triclinic Ga9As8N [#1] by the study of doping limits (r2SCAN, against HSE06's band edges) → n-type pinning energy below the CBM -0.20 eV, p-type pinning energy relative to the VBM -0.51 eV
orthorhombic PrLuO3 [#62] by the study of doping limits (r2SCAN, against HSE06's band edges) → n-type pinning energy below the CBM 0.93 eV
monoclinic Be2Ge2SbP3 [#5] by the study of doping limits (r2SCAN, against HSE06's band edges) → n-type pinning energy below the CBM 0.22 eV, p-type pinning energy relative to the VBM -0.35 eV
Tm2(CN2)3 [C2/m] by the study of doping limits (r2SCAN+rVV10, against HSE06's band edges) → n-type pinning energy below the CBM -0.09 eV, p-type pinning energy relative to the VBM 0.87 eV, higher of the two doping limits, each measured into the gap from its band edge 0.87 eV
AlSb by the study of doping limits (r2SCAN, against HSE06's band edges) → n-type pinning energy below the CBM -0.04 eV
hexagonal Dy3CuSnSe7 [#173] by the study of doping limits (r2SCAN+rVV10, against HSE06's band edges) → n-type pinning energy below the CBM 0.557 eV
trigonal Pb2Bi2Se5 [#164] by the study of doping limits (r2SCAN+rVV10, against HSE06's band edges) → n-type pinning energy below the CBM 0.04 eV, p-type pinning energy relative to the VBM 0.26 eV
triclinic Sc2Se5O13 [#2] by the study of doping limits (r2SCAN+rVV10, against HSE06's band edges) → n-type pinning energy below the CBM 1.83 eV, p-type pinning energy relative to the VBM 1.29 eV
KSnSb [P63mc] by the study of doping limits (r2SCAN, against HSE06's band edges) → n-type pinning energy below the CBM -0.20 eV, p-type pinning energy relative to the VBM -0.68 eV
LaGaGe2O7 [P21/c] by the study of doping limits (r2SCAN, against HSE06's band edges) → n-type pinning energy below the CBM 0.92 eV, p-type pinning energy relative to the VBM 2.04 eV
monoclinic Ag2HgGeTe3S [#8] by the study of doping limits (r2SCAN+rVV10, against HSE06's band edges) → n-type pinning energy below the CBM 0.16 eV
orthorhombic NaCuSe2 [#58] by the study of doping limits (r2SCAN, against HSE06's band edges) → n-type pinning energy below the CBM -0.32 eV